With r2SCAN ΔSCF on r2SCAN+rVV10 geometries, we obtain for a surface Zn atom (bonded to 4 S; 3.9 Å below the surface's top heavy atom; one of 3 alike) of zinc-blende ZnS(110), with one H2S for each top Zn, a third of them split into SH and H (remark: its lab check passed, but had no case like this; the surface is metastable, as it has a lower form) a ΔBE(Zn 2p3/2) vs. the substrate peak of -0.08 eV, a ΔBE_initial(Zn 2p3/2) vs. substrate peak of -0.14 eV and a final-state relaxation term in BE(Zn 2p3/2) − BE(substrate Zn 2p3/2) of 0.06 eV.
Calculations on Dy-substituted polar orthorhombic HfO2 with Dy on 12.5% of cation sites and 3.12% of the O sites vacant to compensate it (stress-free, one quasi-random Hf28Dy4O62 cell, uniform polarization reversal with the polar and spacer layers swapping roles) with DFT-PBEsol (remark: the same calculation in r2SCAN+rVV10 missed its lab check; real films switch at far lower fields) yield an intrinsic coercive field from the maximum slope of the switching path, forward of 9.0 MV/cm and a homogeneous-switching coercive field from the path's steepest slope, backward of 2.8 MV/cm.
Calculations on the gas-phase ion-pair formation e⁻ + SiCl → Si⁺ + Cl⁻ + e⁻ with B2GP-PLYP-D3(BJ)//ωB97X-D3(BJ) (remark: not checked against measurements) yield a minimum energy thermochemically required for the reaction at 0 K of 8.82 eV.
With RPBE on r2SCAN geometries, we obtain for Re_Rh at the ISF on the (111) plane in Rh (rhodium) (space group Fm-3m) (remark: not checked against measurements) a ΔE_seg (site adjacent to the fault plane, nearest position, negative = segregation favored) of -0.111 eV.